compound & symmetry & functional & result \\
\hline
monoclinic La2TaNbO8 & #5 & DFT (PBEsol) & cell volume per atom 13.5 Å³/atom \\
cubic SnC & #225 & DFT (r2SCAN) & volumetric mass density 8.090 g/cm³; average nearest-neighbour interatomic distance 2.376 Å; unit-cell edge length a 4.752 Å; shortest interatomic distance involving Sn 2.376 Å \\